We ran HSE06 defect energies in mass action on 4H-SiC, doped with 10^20.2 cm⁻³ Al, grown at 2200 °C with anion share 1 and found that its log₁₀ of the hole density in cm⁻³ is 19.21, its log₁₀ of the concentration of compensating charges in cm⁻³ is 17.26 and its dopant chemical potential relative to saturation is -0.0959 eV.

We ran VASP (PBEsol) on (Mg, Te) co-doped GaAs–25% AlAs (10^18.6 cm⁻³ Mg, 10^17.55 cm⁻³ Te) annealed at 400 °C after growth at 400 °C in 10^−1 bar of hydrogen at anion share 1 and found that its log₁₀ of the hole density in cm⁻³ is 18.56, its log₁₀ of the concentration of compensating charges in cm⁻³ is 17.23, its log₁₀ of the solute saturation concentration in cm⁻³ is 16.49 and its dopant chemical potential relative to saturation is 0.124 eV.

When InAs with 47% GaAs, doped with 10^16.1 cm⁻³ Zn, grown at 750 °C with anion share 0.2 and 10^−1 bar of hydrogen, annealed at 400 °C is calculated with HSE (33% exact exchange) defect energies with PBEsol corrections in mass action, the log₁₀ of the hole density in cm⁻³ is 16.10.

We ran our DFT code (r2SCAN) on B-doped Si (10^20 cm⁻³) grown at 1200 °C and found that its log₁₀ of the hole density in cm⁻³ is 20.00, its acceptor ionization energy EA is 0.0274 eV, its log₁₀ of the solute saturation concentration in cm⁻³ is 20.15 and its dopant chemical potential relative to saturation is -0.0717 eV.

When P-doped ZnTe (10^16.75 cm⁻³) grown at 700 °C with an anion share of 0.4 is calculated with our DFT code (r2SCAN), the log₁₀ of the hole density in cm⁻³ is 17.48 and the dopant chemical potential relative to saturation is -1.03 eV.

We ran HSE (25% exact exchange in Si, 33% in Ge) defect energies with mass action on Ge with 16% Si, doped with 10^20.11 cm⁻³ Ga, grown at 800 °C and found that its log₁₀ of the hole density in cm⁻³ is 20.11 and its dopant chemical potential relative to saturation is -0.260 eV.

When Si_(1−x)Ge_x (x = 5%) doped with 10^16.1 cm⁻³ In and grown at 580 °C is calculated with VASP (PBEsol), the log₁₀ of the hole density in cm⁻³ is 16.41, the acceptor ionization energy EA is 0.0710 eV and the dopant chemical potential relative to saturation is 0.313 eV.

When Zn-doped GaSb (10^20.25 cm⁻³) grown at 700 °C with an anion share of 1 is calculated with HSE (33% exact exchange) defect energies in mass action, the log₁₀ of the hole density in cm⁻³ is 20.21 and the dopant chemical potential relative to saturation is -0.220 eV.